Simulation summary

With BEEF-vdW, we obtain for the point defect V_Te⁰ (next to 1 Hf and 2 Zr) in Hf₃ZrS₅Te₃ (space group Pm) (24-atom simulation cell) (remark: doubtful: the moment doesn't fit the electron count, so bands are partly filled on this k-mesh) a total spin moment ms of the cell of 1.711 Bohr magnetons and a largest local spin magnetic moment μ_spin of 0.320 Bohr magnetons. Calculations on Pt₃TaTeSe₇ (space group Pm) with rVV10 yield a density of states within about 0.4 eV of the Fermi energy of 0.402 states/eV per atom. With r2SCAN meta-GGA, we obtain for Hg2Zn2SeTe3 (space group P-4m2) an a-axis lattice constant of 4.395 angstrom and a c-axis length of 12.53 angstrom. With HSE06+D3(BJ), we obtain for the point defect Bi_Se (site 5 of 7) in Hf₂Ta₂Se₇Te (space group Pm) (substituted fraction x = 1/14) an energy of substitution of 2.33 eV.